DFT results

amorphous SiO2 with a surface OH concentration of 4.1 per nm², reaction O-H* + Hf(NEtMe)4 → O-Hf(NEtMe)3* + HNEtMe (first ligand exchange), 1.45 nm² surface cell by transition-state theory on rev-vdW-DF2//r2SCAN+rVV10 (remark: r2SCAN+rVV10 missed its lab check on barriers; a barrierless path may exist; a lower path may exist; one patch of a glass that a learned potential made) => log₁₀ of the first-order rate constant for reaction from the adsorbed state, in s⁻¹, at 100 °C 11.8, log₁₀ of the first-order rate constant for reaction from the adsorbed state, in s⁻¹, at 200 °C 12.0, log₁₀ of the first-order rate constant for reaction from the adsorbed state, in s⁻¹, at 300 °C 12.1, log₁₀ of the first-order rate constant for reaction from the adsorbed state, in s⁻¹, at 400 °C 12.2
H/Si(001)-(2×1), H-covered everywhere but the reaction site, reaction SiH2Cl* → SiH* + HCl(g) (elimination from an adsorbed fragment; the group's Cl leaves with one of its own H atoms) at the two atoms of one dimer (Si-SiH2Cl and Si-H), 2.36 nm² surface cell by transition-state theory on ωB97M-V//r2SCAN+rVV10 with a CCSD(T) cluster correction (remark: not checked against measurements) => lg(k/s⁻¹), path start → TS, at 400 °C -9.4, lg(k/s⁻¹), path start → TS, at 600 °C -4.0, lg(k/s⁻¹), path start → TS, at 800 °C -0.7, lg(k/s⁻¹), path start → TS, at 1000 °C 1.6